HSE06 on r²SCAN geometries predicts that an O atom (bonded to 3 In; to 4 In without the defect; 2.93 Å from the defect) at an O vacancy (charge 0; the missing O was bonded to 3 In; nearest metals In at 1.9 Å, In at 2.0 Å, In at 3.0 Å, Zn at 3.3 Å and In at 3.6 Å) in low-density non-crystalline InGaZnO4 (mass density 4.75 g/cm³) (remark: such values missed their lab check; a learned potential made the glass; the sign means little, as η is near 1) has a quadrupole coupling C_Q of ¹⁷O of 2.65 MHz.